compound, space group, system, theory, remark, result
Co(CF3)(CO)3⁻ + CO channel of dissociative attachment to Co(CF3)(CO)4 in the gas phase, -, -, ωB97M-V//ωB97X-D3(BJ), not checked against measurements; the double hybrid and the other functionals disagree, thermochemical threshold Eth(0 K) -0.97 eV
α-cristobalite SiO2(101) with 4.9 single silanols per nm², -, "C atom (in C4H10GaO3; bonded to 3 H and C) of the adsorbed product of the step O-GaEt2* + O3 → O-GaEt(CH2CH2-OOOH)* (earlier: GaEt3 binds at O-H and loses Et as C2H6), coverage 0.61 per nm²", r2SCAN ΔSCF on r2SCAN+rVV10 geometries, not checked against measurements; the product may have lower forms, "ΔBE(C 1s) vs. C bonded to 3 H and C in GaEt3(g) -0.14 eV; initial-state part of the C 1s shift (relative to C bonded to 3 H and C in gaseous GaEt3) 0.41 eV; C 1s CLS, final-state part, vs. C bonded to 3 H and C in GaEt3(g) -0.55 eV"
amorphous In-Ga-Zn-O (In:Ga:Zn = 3:1:2), -, "In atom (bonded to 6 O; 3.87 Å from the defect) at an O vacancy holding one H (charge -1; as H on metal; the missing O was bonded to 1 In and 2 Zn; nearest metals Zn at 1.8 Å, In at 1.9 Å, Zn at 1.9 Å, In at 3.1 Å and Ga at 3.5 Å)", r2SCAN, "not checked against measurements; a learned potential made the glass; it may ionize in a larger cell; metals trap two of the electrons, and in HSE06 such forms are almost never as stable as charge +1; without the cell's charged background, about 0.2 eV higher per unit of positive charge; with the core hole its sign may differ", "ΔEB(In 1s, initial state) with respect to the pristine-film In average 0.17 eV; initial-state ΔBE(In 1s) vs. the same atom without the defect -0.05 eV"
pristine Ir(111) slab, -, "loss peak (mostly the antisymmetric C-H stretch of CH3 bonded to C) in the infrared difference spectrum (after less before, reacting groups only, field normal to the surface, 20 cm-1 line width) of the step ZnEt* → Zn* + Et* (earlier: ZnEt2 dissociates at its bond to Et), 1.0 nm² cell", r2SCAN+rVV10, not checked against measurements; noisy force constants; the product may have lower forms, "IR int. loss (normalized per cell, height-matched single line) 14 km/mol"
amorphous In-Ga-Zn oxide (In:Ga:Zn = 2:1:3), -, "O atom (bonded to 2 Ga and 1 Zn; 3.97 Å from the defect) at an O vacancy holding one H (charge +1; as H on metal; the missing O was bonded to 1 Ga and 3 Zn; nearest metals Zn at 1.8 Å, Zn at 2.0 Å, Zn at 2.3 Å, Ga at 2.9 Å and Zn at 3.4 Å)", LAK on r2SCAN geometries, such values missed their lab check; a learned potential made the glass, electric quadrupole coupling constant C_Q of the O-17 nucleus 4.56 MHz
ordered Hf0.5Zr0.5O2, Pc, "point defect N_i, net spin 1 μB at charge -2 and 0 μB at charge -3", DD-r2SCAN, one charge is never the lowest (negative U); the same atoms are lower as another defect, mass-weighted structural difference ΔQ = (Σ mi ΔR_i²)^½ between charge states -2 and -3 3.61 amu^½ Å; largest single-atom relaxation between charge states -2 and -3 0.18 Å
a-Ga-Zn-O (cation ratio Ga:Zn = 2:1), -, "O atom (bonded to 2 Ga and 1 Zn; 3.57 Å from the defect) at interstitial H (charge +1; as a hydroxyl; nearest metals Ga at 2.3 Å, Ga at 2.4 Å, Ga at 2.6 Å, Ga at 3.3 Å and Ga at 3.3 Å)", r2SCAN, such values missed their lab check; a learned potential made the glass, electric quadrupole coupling constant C_Q of the O-17 nucleus 5.13 MHz; EFG asymmetry parameter η 0.38
a-Ga-Zn-O (cation ratio Ga:Zn = 1:2), -, "O atom (bonded to 2 Ga and 1 Zn; 3.98 Å from the defect) at interstitial H (charge +1; as a hydroxyl; nearest metals Zn at 2.3 Å, Zn at 2.4 Å, Ga at 2.5 Å, Zn at 2.5 Å and Zn at 2.5 Å)", HSE06 on r2SCAN geometries, such values missed their lab check; a learned potential made the glass, electric quadrupole coupling constant C_Q of the O-17 nucleus 6.00 MHz
fluorinated β-phase Ga2O3(010) with 11.6 F per square nanometre, -, "ligand transfer F* + BCl3 → Cl* + BFCl2, which hands Cl to a top Ga atom (originally bonded to 3 F and 2 O), 1.37 nm² cell", ωB97M-V//r2SCAN+rVV10, "not checked against measurements; the ligand ends on another atom; the surface is metastable, as it has a lower form", ΔEr from isolated reactants to desorbed products -0.99 eV
amorphous In-Ga-Zn-O (In:Ga:Zn = 1:4:1), -, "random atom, defect-free", HSE06 ΔSCF on r2SCAN geometries, not checked against measurements; a learned potential made the glass, "Ga 2p BE shift vs. the defect-free film's Ga mean (average of 16 sites) -0.01 eV; ΔBE(Ga 2p) relative to the Ga mean in the defect-free film (min of 16 sites) -0.37 eV; shift in Ga 2p core-electron binding energy (ΔCEBE) from the Ga average of the film without defects, maximum of 16 sites 0.38 eV; Ga 2p binding energy shift scatter (1σ, 16 sites) 0.20 eV; In 3d BE shift vs. the defect-free film's In mean (average of 16 sites) -0.07 eV; ΔBE(In 3d) relative to the In mean in the defect-free film (min of 16 sites) -0.52 eV"
Pd, Fm-3m, "in tension along [111], other stresses relaxed", r2SCAN, "a lower, probably false magnetic state was set aside; past the first instability in r2SCAN", "lowest normal-mode frequency of a small supercell at tensile strain ε = 10% (centre-of-mass translations omitted, negative for an unstable mode) 1.70 THz; lowest normal-mode frequency of a small supercell at tensile strain ε = 15% (centre-of-mass translations omitted, negative for an unstable mode) -0.29 THz; lowest normal-mode frequency of a small supercell at tensile strain ε = 22.5% (centre-of-mass translations omitted, negative for an unstable mode) -1.92 THz"
substitutional Mo at the W site in a freestanding 2H-WSe2 monolayer under a tensile biaxial strain of 2%, -, -, HSE06, -, stable charge state at midgap Fermi level 0.00 e; sole thermodynamically stable charge 0.00 e
Cu-for-Al substitution at the CSL interface of RuAl(110) and TiN(111) (N-terminated), -, "one solute atom per 1.64 nm², matched at 13:21 surface cells, rotated by 11.3°, TiN strained by 1.7% and -1.2%", r2SCAN, "not checked against measurements; an idealized interface, with no sites tried inside the TiN; the host has moments that may be an artifact; may not be fully relaxed", "energy of segregation to the TiN free surface created by fracture, from a substitutional site in bulk RuAl (negative if exothermic) 0.69 eV"
amorphous In-Ga-Zn-O (In:Ga:Zn = 4:2:3), -, "O atom (bonded to 2 In and 2 Zn; 2.99 Å from the defect) at an O vacancy holding one H (charge -1; as H on metal; the missing O was bonded to 2 In and 2 Zn; nearest metals In at 1.7 Å, In at 2.1 Å, Zn at 2.3 Å, Zn at 2.3 Å and In at 3.2 Å)", r2SCAN, "not checked against measurements; a learned potential made the glass; metals trap two of the electrons, and in HSE06 such forms are almost never as stable as charge +1; without the cell's charged background, about 0.2 eV higher per unit of positive charge; with the core hole its sign may differ", "ΔEB(O 1s, initial state) with respect to the pristine-film O average -0.12 eV; initial-state ΔBE(O 1s) vs. the same atom without the defect -0.06 eV"
hydrolysis of the In–P bond in the InP cluster model In(OH)2(H2O)-PH2 by H2O in aqueous solution, -, "no further explicit waters, etchant at 1 mol/L, hydrolysis", ωB97M-V/SMD//B3LYP-D4, this method missed its lab check; includes the metal's uptake of water; the metal may hold too few waters, "ΔG(TS1) relative to reactants at infinite separation, 2 H transfers, 25 °C 109.8 kJ/mol; Gibbs free energy of the intermediate (bond intact, no new ligand other than water on the metal) relative to the separated reactants at 25 °C 40.4 kJ/mol; ΔG of TS2 vs. separated reactants (In–P cleavage, 25 °C) 49.5 kJ/mol"
amorphous Ga-Zn oxide (Ga:Zn = 5:1), -, "O atom (neighbours Ga at 1.83 Å (which has 4 O), Ga at 1.96 Å (5 O), Ga at 1.97 Å (5 O)), defect-free, quenched sample 7", HSE06 ΔSCF on r2SCAN geometries, not checked against measurements; a learned potential made the glass, O 1s core-level shift (CLS) from the mean O binding energy in the pristine film -0.46 eV
the aqueous cleavage of the Ge-H bond of Ge(SiH3)3-H (a cluster model of SiGe) by water (helped by H3PO4), -, "3 further explicit waters, etchant at 1 mol/L, direct path with no adduct", ωB97M-V/C-PCM//B3LYP-D4, this method missed its lab check; ωB97M-V's barriers for Ge and SiGe are far above those from measured etch rates, ΔG‡ at 25 °C (maximum rise in G from the reactants or any prior minimum) 152.9 kJ/mol; lg(k/s⁻¹) per bond from Eyring theory at 25 °C and c(etchant) = 1 mol/L -14.0
"Ni(CH2CHCH2)2* dissociation to Ni(CH2CHCH2)* + CH2CHCH2* on Ni-precovered NiAl(110) (Al/Ni termination, 22.4 Ni adatoms nm⁻²)", -, 0.94 nm² cell, rev-vdW-DF2, "this method missed its lab check on clean surfaces' barriers; the barrier may be too high, as the path starts above the reactants' lowest state; the saddle has no imaginary mode on a rigid slab; the surface itself rearranges; the layer rearranges into a higher form than its reference, and a lower one may exist; the saddle is mainly another motion than the bond's breaking; it binds differently on the clean surface", "transition-state destabilisation relative to the clean surface, both energies referenced to the gas (positive = less stable) -2.12 eV"
rhombohedral BaTiO3, R3m, "point defect Ni_Ba, in the growth that favours it most, with chemical potentials relative to the elements of -1.31 eV for Ni and -5.79 eV for Ba", r2SCAN with HSE06 band edges, not checked against measurements, "formation energy (charge +2, Fermi level at VBM) -0.61 eV; formation energy (charge +1, Fermi level at VBM) 0.29 eV; formation energy (charge 0, Fermi level at VBM) 2.03 eV; formation energy (charge -1, Fermi level at VBM) 5.09 eV; formation energy (charge -2, Fermi level at VBM) 9.35 eV; defect formation energy E^f for a mid-gap Fermi level 2.03 eV"
adsorbate-free bixbyite Y2O3(111), -, "etch step CH3F(g) → CH3 (on 1 O) + F (on 3 Y) (CH3F breaking its C-F bond), 1.94 nm² cell", RPBE//r2SCAN+rVV10, not checked against measurements, ΔE‡ relative to the adsorbed reactants 1.49 eV; ΔETS vs. isolated reactants 1.23 eV; reverse activation energy 3.47 eV
interstitial O near the interface of amorphous HfO2 on amorphous InGaZn4O7, -, "0.1 Å into the amorphous HfO2 from interface 2, bonded to 1 O at charge +2, bonded to 2 Hf + 1 In at charge -2", HSE06, one site in one model; the defect moves or rebonds away from this site; its depth differs with its charge; this method missed its lab check, "one third of the trace of the 17O hyperfine tensor A, atom with the most spin, charge state -1 -64.0 MHz"
4H-SiC, P63mc, "vanadium (V, which isn't a vacancy) on Si's site next to a vacancy of C, on the hexagonal site of C and the quasi-cubic site of Si, net spin 0 μB at charge -1 and 1 μB at charge -2, in a metastable form at charge -1", DD-r2SCAN + one-dimensional multiphonon theory with HSE06 coupling, "may be a broken-symmetry spin state; from an extrapolated curve; such values missed their lab check badly, and real capture can be far faster", "direct multiphonon electron capture cross-section at 300 K, charge state -1 1.3e-19 cm²"
"F-covered AlN(0001), θ = 0.75 per top Al atom", -, "recoil ejection of F from the surface, kick along the outward normal to the F atom, which has 1 F-Al bond to the surface and is outermost, 1.00 nm² cell at 0 K, one trajectory after a recoil of 8.022 eV", r2SCAN molecular dynamics, the fragment may still share charge with the slab where its flight was stopped, "local moment μ_F (within atomic spheres, t = 6.18 fs) 0.00 Bohr magnetons; local moment μ_F (within atomic spheres, t = 13.32 fs) 0.00 Bohr magnetons; local moment μ_F (within atomic spheres, t = 20.29 fs) 0.00 Bohr magnetons; local moment μ_F (within atomic spheres, t = 30.09 fs) 0.00 Bohr magnetons; local moment μ_F (within atomic spheres, t = 41.41 fs) 0.37 Bohr magnetons"
a-In-Ga-O (cation ratio In:Ga = 2:1), -, "O atom (neighbours In at 2.03 Å (which has 4 O), In at 2.04 Å (4 O), In at 2.12 Å (6 O); 1.82 Å from the defect) at an O vacancy (charge +2; the missing O was bonded to 3 In and 1 Ga; nearest metals In at 2.3 Å, Ga at 2.4 Å, In at 2.5 Å, In at 3.2 Å and Ga at 3.5 Å)", r2SCAN, such values missed their lab check; a learned potential made the glass, electric quadrupole coupling constant C_Q of the O-17 nucleus 5.32 MHz; EFG asymmetry parameter η 0.29